DFT results

Within GGA-PBEsol, SrCa₂Al (P4/mmm, #123) is found to have a DOS within ~0.2 eV of E_F of 0.949 states/eV per atom, an average v_F of 3.607 10⁵ m/s, a shear modulus (VRH average) of 13.36 GPa, an E_VRH of 33.32 GPa, an elastic tensor component C11 of 37.94 GPa and an elastic tensor component C12 of 10.73 GPa. Mg3RhAl3Si2 (P-62m) was studied in PET-MAD-S 1.6 (machine-learned potential), where its elastic tensor component C44 equals 55.39 GPa, its Poisson's ratio from the Hill-averaged bulk and shear moduli equals 0.277, its longitudinal acoustic velocity (polycrystalline average) equals 6.471 km s⁻¹, its v_t (polycrystal) equals 3.595 km s⁻¹ and its θ_D from elastic constants equals 464.8 K. Ba₈Cu₃Au₃Zn₂ (Fmm2, #42) was studied in TM (remark: doubtful: it includes the strain energy of another functional's geometry), where its formation energy from the elements equals -0.19 eV per atom. A neutral gallium-on-arsenic antisite (next to 4 Ga) in Ga₂BAs₃ (I4̄m2, #119) (54-site supercell, all Δμ = 0 relative to the elemental phases) was studied in PET-OMat-S (machine-learned potential), where its formation energy E_f equals 1.65 eV.